DFT results

r2SCAN predicts that TiN: the TiN(001) surface with 3 O added, structure 9eec5c has an E_rel (start = 0) of -4.16 eV.
r²SCAN+rVV10 gives ZrBiH (space group P-6m2) a net spin moment of 0.00 Bohr magnetons per atom.
r²SCAN+D4 predicts that HfS2 (space group P63mc) has a sliding energy barrier of 0.83 meV Å⁻² and an interlayer sliding barrier (at the harder gap if there are two) of 0.83 meV Å⁻².
r2SCAN predicts that Na3ScV2O8 (space group P-3) has a formation enthalpy of -2.71 eV atom⁻¹.
PBE gives the (021) surface of Ca2La7In3N3 (space group Cmmm) an E_surf of 0.86 J/m².
PET-MAD, on a structure that it relaxed and DFT didn't gives the (001) surface of MgAlSi (space group Pnma) a chlorine adatom adsorption energy Ead predicted by an ML potential on its own relaxed structure of -1.82 eV.
r²SCAN+D4 gives GaAlTeSe (space group Fmmm) a volumetric mass density of 4.71 g cm⁻³.
PBEsol predicts that a layer of Al3InP4 1.4 micrometers thick with 3 × 10¹⁶ dopants per cubic centimeter has an energy of formation from the binary constituents of 8.6 meV atom⁻¹.
r²SCAN+rVV10 predicts that the (10-12) surface of Ti2InN (space group P63/mmc) has an E_surf of 2.02 J/m².
PBE predicts that YNiSi (space group Pnma) has a volumetric mass density of 5.67 g cm⁻³, an energy above the convex hull of competing phases of -25 meV atom⁻¹, a cohesive energy of 5.33 eV atom⁻¹ and a density of states at the Fermi level of 0.60 per eV per atom.
PBE predicts that the (0001) surface of InNbS2 (space group P-6m2) (a different cut) has an E_surf of 0.26 J/m².
r²SCAN+U, scaled to measurement gives Ca(H2PO2)2 (space group C2/c) an Eem(Mn²⁺) from r²SCAN+U of 2.09 eV.
VASP (PBEsol with hybrid band edges) gives 10^19 cm⁻³ Tl-doped SnS from growth at 450 °C and anion share 0.5 a log₁₀ of the free-hole density nh in cm⁻³ of 19.00 and a log10 of the compensating charge density in cm⁻³ of 14.04.
r²SCAN+rVV10 gives YPd3Se4 (space group Pm-3n) a volume per atom of 21.1 A^3/atom.
r²SCAN+rVV10 predicts that Cs2Mg2(SO4)3 (space group P213) has a volumetric mass density of 3.89 g cm⁻³, an energy above the convex hull of competing phases of -24 meV atom⁻¹ and a cohesive energy of 4.73 eV atom⁻¹.
DD-r²SCANH with spin-orbit coupling gives tribarium phosphate (space group R-3m) an offset of the lowest direct gap above the band gap computed with DD-r²SCANH of 0.04 eV.
Our DFT code (PBEsol) predicts that Si: the Si(001) surface with 1 Ge, 1 O, 1 Si and 3 H added, structure 528c76 has an E_rel (start = 0) of -3.89 eV.
RPBE predicts that the (10-11) surface of Ba2Bi (space group P63/mmc) has a DFT (RPBE) adsorption energy for N* of -1.36 eV.
r2SCAN gives LaAlSi3 (space group I4mm) (spin polarization neglected) a formation enthalpy of -0.26 eV atom⁻¹.
r²SCAN hyperfine tensors in a cluster-correlation expansion gives the 3C-SiC NV⁻ colour centre at isotopic concentrations of 1% ²⁹Si and 2.75% ¹³C an effective transverse relaxation time T2* of 0.920 µs and a spin-echo decoherence time T2 of 1.41 ms.
r²SCAN+U gives double perovskite strontium nickel tungstate (space group I4/m) a net spin moment of 0.00 Bohr magnetons per atom.
HSE (33% exact exchange) defect energies in mass action gives 10^18.3 cm⁻³ Be-doped GaAs from growth at 600 °C and anion share 0.5 (remark: an upper limit) a log10 of the compensating charge density in cm⁻³ of 12.
Our DFT code (r²SCAN) predicts that a solid solution of 40 mol% AlSb in GaSb, Zn-doped at a level of 10^18 cm⁻³, grown under hydrogen (10^−3 bar, 520 °C, anion share 0.5) and thermally annealed at 350 °C (remark: an upper limit) has a log10 of the compensating charge density in cm⁻³ of 12.
optB86b-vdW predicts that Tl3GaS3 (space group Cmc21) (spin polarization neglected) has a volumetric mass density of 6.76 g cm⁻³.
HSE06 predicts that mercury dichloride (space group Pnma) has a calculated minimum direct energy gap of 4.13 eV. In experiments on HgCl2 (Pnma), the band gap is 4.4 eV.
r²SCAN+rVV10, against HSE06's band edges predicts that Na substituting for Pb (Na_{Pb}) in PbThTe3 (space group Pnma) has a donor CTL below the CB minimum of 1.68 eV, an acceptor ionization energy ΔEA from the valence band edge of 0.06 eV and a depth of the defect's deepest level from the nearer band edge of 0.06 eV.
HSE06 gives Ba2AgInTe4 (space group I-42m) a calculated bandgap energy of 1.76 eV.
r2SCAN predicts that the (100) surface of CaPtZn (space group Pnma) has a work function φ of 2.53 eV.
HSE06 with PBE spin-orbit shift and PBE potential alignment gives InAs on AlIn3As4 at +2% strain, cation first (remark: positive if it keeps its carrier in the second material) a VBO of -0.0886 eV and a conduction band discontinuity of -0.321 eV.
r²SCAN+rVV10 gives SiSeS (space group I212121) a net spin moment of 0.00 Bohr magnetons per atom.
PBE predicts that LuNi (space group Cmcm) has a net spin moment of 0.00 Bohr magnetons per atom.
HSE06, with the vacuum from r²SCAN+rVV10 predicts that the (112) surface of Na2TlCuO2 (space group I4/mmm) has an E_vac − E_VBM (HSE06) of 3.23 eV and a HSE06 electron affinity of 2.49 eV.